DFT results

crystal	symmetry	case	method	ionization energy (IE) calculated with the DD-RSH-CAM hybrid functional [eV]	electron affinity χ calculated with DD-RSH-CAM [eV]
Lu2Ti2O5Se2	I4/mmm	(001) surface, against: water	DD-RSH-CAM, with the vacuum from r2SCAN	6.76	4.91